DFT results

At the r²SCAN level, a neutral oxygen self-interstitial in LaBi2O4Cl (P4/mmm, No. 123) (32 atoms per supercell) shows a largest displacement of a host atom of 0.193 angstrom. At the PET-OMAD-S (machine-learned potential) level, a half-Heusler TiPtGe(110) slab (6.2 Å slab) shows a surface formation energy of 2.00 J/m^2.